Barium substituting for carbon in 4H-SiC (Wyckoff 2b site with 4 Si neighbours, mean distance 1.88 Å, under the most favourable growth conditions, Δμ_Ba = -0.74 eV and Δμ_C = -0.28 eV relative to the elemental phases) was studied in r2SCAN with HSE06 band edges (remark: an unsure finite-size correction; not converged with the cell's size; not checked against measurements), where its E_f(q = +5, EF = E_VBM) equals 7.33 eV.
Within B3LYP-D4/C-PCM with no outer waters, the uncharged aqueous species [WO(C₆H₄O₂)(OH)₂(H₂O)] (distorted octahedral, singlet, ligand bound by 2 phenolic O; ligand, in any protonation state: catecholate) is found to have a bond length from W to the ligand's phenolic O of 1.989 Å, a bond distance between tungsten and the oxo oxygen of 1.718 Å, a tungsten–hydroxide bond length of 1.900 Å and a distance between tungsten and the coordinated water oxygen of 2.397 Å.
Interstitial oxygen in tetragonal Al₃Ta in I4/mmm (D0₂₂ phase) was studied in r²SCAN (remark: not checked against measurements), where its ΔEf relative to the most stable O site (Al-rich limit set by E_f = 0 for a native defect) equals 2.04 eV, its ΔEf relative to the most stable O site (Ta-rich limit set by E_f = 0 for a native defect) equals 0.00 eV and its defect formation energy relative to the lowest-energy O site, with chemical potentials halfway between their extremes equals 0.81 eV.
Within transition-state theory on ωB97M-V//r2SCAN+rVV10, MoO2Cl2 adsorbed on a full inhibitor layer of 2,2,6,6-tetramethyl-3,5-heptanedione (enol) (bound by Hthd + OH* → C11H19O2* + H2O; 1.4 per nm²), less one molecule per cell, on amorphous SiO2 with 4.1 OH per nm² (1.45 nm² cell, gas at 10 Pa) (remark: not checked against measurements; one patch of a glass that a learned potential made; the slab has a lower form; with estimated vibrations) is found to have a log10(equilibrium coverage) of the molecularly adsorbed species at 400 °C, as a fraction of sites and with reactions neglected of -6.4.
Within CCSD(T)//ωB97X-D3(BJ), the dissociative attachment process e + TeO₂Cl → O + TeOCl⁻ in the gas phase (remark: not checked against measurements; a ground state's spin is unsure) is found to have a thermochemical onset at 0 K of 0.11 eV.
Al(acac)(CH3)2 adsorbed on Ru(10-15) (acac: acetylacetonate) was studied in detailed balance with unit sticking on r2SCAN+rVV10//rev-vdW-DF2 (remark: the same calculation in rev-vdW-DF2 missed its lab check on binding energies; some starts fell apart, so it may be short-lived), where its log10 of the thermal desorption rate constant k_des in s⁻¹ at 200 °C equals -17.1, its log10 of the thermal desorption rate constant k_des in s⁻¹ at 300 °C equals -10.6 and its log10 of the thermal desorption rate constant k_des in s⁻¹ at 400 °C equals -6.0.
A C atom (bonded to H, N and 2 C; C-N 1.45 Å, C-C 1.52 to 1.53 Å) of gaseous N,N'-diisopropylacetamidine (HiPr-amd) (single molecule in vacuum) was studied in r2SCAN+rVV10, where its length of the C–H bond equals 1.10 Å.
Within ωB97M-V//ωB97X-D3(BJ), gaseous LaCl2I (name: dichloroiodolanthanum) (remark: not checked against measurements; probably a little low, as the bonds to iodine come out too short) is found to have a vertical first electron affinity of 1.39 eV and a vertical detachment energy of the anion of 1.61 eV.
the gas-phase dissociation CoCp(N2) → Co(N2) + Cp was studied in ωB97M-V//ωB97X-D3(BJ) (remark: not checked against measurements; a ground state's spin is unsure; spin-contaminated), where its BDE(0 K) equals 3.68 eV.
the F_O defect in a-In-Ga-Zn-O with a cation ratio of In:Ga:Zn = 3:1:1 (4-fold O site, pre-defect In–O distances 2.10/2.18/2.23/2.40 Å) was studied in r²SCAN (remark: a learned potential made the glass; not checked against measurements; one site in one model; in a larger cell the conduction band may take its electrons), where its transition level ε(−1/+1) measured down from the CBM equals -1.40 eV.
Within ωB97X-D3(BJ), gaseous SnCl3(NCO) (name: trichloro(isocyanato)tin) is found to have a Hirshfeld charge of the tin atom of 0.66 e, a net charge on each Cl atom from Hirshfeld population analysis of -0.14 e and a Hirshfeld charge on the isocyanato ligand of -0.24 e.
Within HISS, an extra carbon atom in an interstitial position near the SiO₂/SiC(112̄0) boundary (4H polytype) (0.8 Å into the amorphous SiO2 from interface 1, bonded to 1 C + 1 O at charge +2, bonded to 1 C + 1 O + 1 Si at charge 0) (remark: one site in one model; shallow levels aren't counted) is found to have a q(EF = E_VBM), 4H-SiC of 2 e and a lowest-formation-energy charge state at the 4H-SiC conduction band minimum of 0.00 e.
Within r2SCAN+rVV10//rev-vdW-DF2, CH₃C(ads) on Cu(111) (0.9 nm² surface supercell) is found to have a ΔEf per adsorbate at 7.8 nm^-2 vs. CH₄(g) and H₂(g), mean of 3.08 eV and a ΔEf per adsorbate at 8.9 nm^-2 vs. CH₄(g) and H₂(g), mean of 3.16 eV.
Within rev-vdW-DF2, CH₂CHCH₂(ads) on Pt(111) (1.29 nm² surface supercell) (remark: a forced packing, past saturation) is found to have a ΔEf per adsorbate at 7.0 nm^-2 vs. CH₄(g) and H₂(g), mean of 3.07 eV.
S substituting for Al at the Σ5 (310)[001] symmetric tilt grain boundary in CsCl-type RuAl (substituting on the most compressed Al site, one solute atom per 0.84 nm²) was studied in r²SCAN (remark: not checked against measurements), where its energy of the segregated solute minus that of the solute on a substitutional site in bulk RuAl equals -0.57 eV.
Within HSE06 ΔSCF on r2SCAN+rVV10 geometries, a C atom (in C8H24N4Ta; bonded to 3 H and N; one of 8 alike) of reacted Ta(NMe2)5 (split into C6H18N3Ta (on Si) and 2 × C2H6N (on Si)) on unpassivated silicon (100) in the p(2×2) tilted-dimer structure (surface concentration Γ = 0.85 nm⁻²) (remark: not checked against measurements; other products may be lower) is found to have a core-level C 1s binding-energy shift (relative to C bonded to 3 H and N in gaseous Ta(NMe2)5) of 0.70 eV.